ZnO (P63mc) with As on 6.25% of the Zn sites (2.6×10²¹ cm⁻³), periodic array of neutral dopants, at the undoped r2SCAN lattice, site symmetry m, no spin-orbit coupling / TASK on r2SCAN geometries (remark: not checked against measurements; one dopant per cell can't show mixed charge states) / number of free electrons per dopant: 1
GaN, manganese substitutional on gallium neighboring fluorine in an interstitial position, charge 0, spin 3/2, about Cs symmetry, nucleus: Mn with 1 F at 1.82 Å and 4 N at 1.92 to 2.02 Å, part of the defect and with the most spin / r2SCAN on HSE06 geometries (remark: transition-metal guests' couplings missed their lab check; the orbital term is left out, and may be large) / isotropic ⁵⁵Mn hyperfine coupling a: -74.2 MHz / axial ⁵⁵Mn hyperfine coupling b (A∥ = a + 2b): 18.5 MHz
a 5-atom Ti cluster on β-Si3N4(10-10) with 4.5 NH2 and 4.5 NH per nm², lowest form found, unreacted with the surface / r2SCAN+rVV10 (remark: this method missed its lab check; may include a change of the surface itself; a much lower form may have been missed; rests on an intact structure that is metastable against reacting with the surface; the flat form isn't level) / binding energy per atom against isolated adatoms (positive if bound): 1.40 eV / energy to detach one atom as an isolated adatom: 1.65 eV / energy per atom relative to the bulk metal: 2.00 eV / binding energy per atom against free atoms (positive if bound): 2.87 eV / energy to split into adsorbed clusters of 3 and 2 atoms: 2.67 eV
a 6-atom Bi cluster on bare TaC(100), lowest flat-lying form / r2SCAN+rVV10 / shortest Bi-Bi distance within the cluster: 3.04 Å / shortest distance to a surface C atom: 2.30 Å / net Bader charge on the cluster: -0.25 e / net Hirshfeld spin moment on the cluster: 0.0 μB / adhesion energy against the free cluster frozen in this shape (positive if bound): 9.41 eV
vacant O site near the interface of SiO2 on both polar faces of GaN, 3.0 Å into the amorphous SiO2 from interface 1, the Ga face, (0001), of GaN against SiO2, total charge 0, reaction: among the atoms of Si-Si + a free H atom, a step that breaks Ga-O and forms Si-H / r²SCAN (remark: one path at one site in one model; the start was held apart, and is no minimum; not checked against measurements) / reaction energy (final less initial state): -0.63 eV
Ni2Al3 (P-3m1), free-standing 1.15 nm diameter [2-1-10] nanowire, 31 atoms per repeat, as Al19Ni12 / PBEsol on rescaled r2SCAN geometries (remark: not checked against measurements) / excess energy over the bulk crystal (0 K, surplus atoms referred to Al metal): 0.634 eV/atom / excess energy per nominal surface area (0 K, surplus atoms referred to Al metal): 2.17 J/m²
Ti at the grain boundary of a Σ5 (001) twist bicrystal of fcc Cu, solute in place of Cu, solute density per area 1.56 nm⁻² / LDA + Landauer transport (remark: the same calculation in r2SCAN missed its lab check on pure metals' clean boundaries; what a magnetic solute adds depends strongly on the functional; the functionals differ on the solute's moment; may not be converged; its magnetic state is unsure) / specific resistance added to the clean boundary's: 0.261 fΩ m² / specific resistance: 0.421 fΩ m² / mean electron reflection probability: 31.9 % / Landauer conductance per area: 0.7567 ×10¹⁵ S/m²
AlN(0001), with three F for every four top Al atoms, recoil ejection of AlF2 from the surface, kick along the outward normal to the group AlF2 as a whole with ligands that it shared with its neighbours, which has 3 Al-N and 2 F-Al bonds to the surface and whose Al lies 1.69 Å below the highest atom, 1.00 nm² cell at 0 K / r²SCAN (remark: on a coarse k-mesh that may miss the band edges) / computed band gap of the slab (before the kick): 3.96 eV
a-Co35Al65, quenched from the melt, started from a ferromagnetic spin configuration / r2SCAN on PBEsol geometries (remark: this functional tends to overestimate metals' moments; a learned potential made the glass) / mean size of an atom's magnetic moment: 0.11 μB / largest size of an atom's magnetic moment: 1.18 μB
lone F ad-atom on Ir(110) / PBEsol (remark: not checked against measurements) / adsorption energy from the free atom (negative if bound): -4.264 eV
Nb (Im-3m), osmium diffusion via vacancies, replacing niobium, with a niobium-site vacancy as its partner / RPBE on r2SCAN geometries (remark: the same calculation in r2SCAN missed its lab check on differences between solutes) / activation energy of diffusion with equilibrium vacancies: 4.31 eV / activation energy of diffusion at a fixed vacancy concentration: 1.70 eV
amorphous GeSe2, one Cl2 molecule, at one cell's lowest site, centred 3.35 Å from the nearest atom of the undisturbed glass, closest contact Cl to Se 2.66 Å / r2SCAN+rVV10 (remark: not checked against measurements; a learned potential made the glass; for the intact gas, which may also react with the glass; the gas is partly an ion, which semilocal DFT favours) / solution energy (from the free gas, negative if bound): -0.50 eV / zero-point correction to the solution energy: 0.02 eV